With r²SCAN-D4//ωB97X-D3(BJ), we obtain for the EI fragmentation pathway ZnO + e⁻ → Zn⁺ + O + 2e⁻ (gas phase) (remark: not checked against measurements; the neutral has a lower form) a thermochemical threshold energy at 0 K of 10.89 eV.
With PBE0-D3(BJ)//ωB97X-D3(BJ), we obtain for the gas-phase dissociative electron attachment e⁻ + SiHF2Cl → SiHF2⁻ + Cl (remark: not checked against measurements) a thermochemical threshold energy at 0 K of 3.28 eV.
With B2GP-PLYP-D3(BJ)//ωB97X-D3(BJ), we obtain for the gas-phase ion-pair formation e⁻ + W(C6H6)(CO)3 → W(CO)3⁻ + C6H6⁺ + e⁻ (remark: not checked against measurements) a thermochemical threshold energy at 0 K of 10.84 eV.
With ωB97M-V//ωB97X-D3(BJ), we obtain for the gas-phase ion-pair dissociation e⁻ + Si₂Br₆ → SiBr₃SiBr₂⁺ + Br⁻ + e⁻ (parent molecule: hexabromodisilane) (remark: not checked against measurements) a thermochemical threshold energy at 0 K of 7.82 eV.
With B2GP-PLYP-D3(BJ)//ωB97X-D3(BJ), we obtain for the process e⁻ + Ir(SiH₃)(CO)₃ → Ir(CO)₃ + SiH₃⁻ (dissociative attachment, gas phase) (remark: not checked against measurements) a thermochemical threshold energy at 0 K of 2.00 eV.
With B2GP-PLYP-D3(BJ)//ωB97X-D3(BJ), we obtain for dissociative electron ionisation of an isolated CHFBrI molecule into CFBrI⁺, atomic hydrogen and 2 outgoing electrons (remark: this method's mean absolute error is over its lab check's limit) a thermochemical threshold energy at 0 K of 11.73 eV.
With ωB97M-V//ωB97X-D3(BJ), we obtain for the gas-phase dissociative ionization e⁻ + AlMeBr → AlMe⁺ + Br + 2 e⁻ (remark: not checked against measurements) a thermochemical threshold energy at 0 K of 10.49 eV.
Calculations on the gas-phase dissociative electron attachment e⁻ + SnH3(iPr) → SnH3⁻ + iPr with ωB97M-V//ωB97X-D3(BJ) (remark: not checked against measurements) yield a thermochemical threshold energy at 0 K of 0.70 eV.
Calculations on the gas-phase dissociative electron attachment e⁻ + SnH3(NHtBu) → SnH2(NHtBu) + H⁻ with ωB97M-V//ωB97X-D3(BJ) (remark: not checked against measurements) yield a thermochemical threshold energy at 0 K of 2.29 eV.
Calculations on the process e⁻ + SiH₂(OH)₂ → SiH₂(OH)⁻ + OH (DEA, gas phase) with B2GP-PLYP-D3(BJ)//ωB97X-D3(BJ) (remark: not checked against measurements) yield a thermochemical threshold energy at 0 K of 4.52 eV.
With CCSD(T)//ωB97X-D3(BJ), we obtain for the gas-phase reaction e + SiBr₄ → SiBr₃ + Br⁺ + 2e (remark: not checked against measurements) a thermochemical threshold energy at 0 K of 15.42 eV.
With PBE0-D3(BJ)//ωB97X-D3(BJ), we obtain for the gas-phase dissociative electron attachment e⁻ + SiMe3(OiPr) → SiMe3 + OiPr⁻ (remark: not checked against measurements) a thermochemical threshold energy at 0 K of 3.19 eV.
Calculations on the gas-phase reaction e + CuF(OH) → Cu(OH) + F⁺ + 2e with CCSD(T)//ωB97X-D3(BJ) (remark: not checked against measurements) yield a thermochemical threshold energy at 0 K of 21.13 eV.
Calculations on the gas-phase dissociative ionization e⁻ + Pd(allyl)F → PdF + allyl⁺ + 2 e⁻ with B2GP-PLYP-D3(BJ)//ωB97X-D3(BJ) (remark: not checked against measurements) yield a thermochemical threshold energy at 0 K of 11.05 eV.
Calculations on the gas-phase dissociative electron attachment e⁻ + Zn(OH)(hfac) → Zn(hfac) + OH⁻ (hfac: hexafluoroacetylacetonato) with B2GP-PLYP-D3(BJ)//ωB97X-D3(BJ) (remark: not checked against measurements) yield a thermochemical threshold energy at 0 K of 2.35 eV.
With r²SCAN-D4//ωB97X-D3(BJ), we obtain for the gas-phase dissociative electron attachment e⁻ + La(OMe)3 → La(OMe)2 + OCH3⁻ (remark: not checked against measurements) a thermochemical threshold energy at 0 K of 2.98 eV.